Simulation summary

| compound | space group | system | method | remark | maximum stable charge [e] | lowest stable net charge [e] |
|---|---|---|---|---|---|---|
| diamond cubic Si | Fd-3m | Al on Si's site next to S on Si's site | HSE06 | shallow levels aren't counted | 1 | 0 |